Calculated properties

| Formula | Space group | Theory | Theoretical energy band gap [eV] |
|---|---|---|---|
| RhCu₂Zn₃ | Cmmm, #65 | r2SCAN meta-GGA | 0.00 |
| ScCoNiP₂ | I4̄m2, #119 | HSE06 hybrid DFT | 0.00 |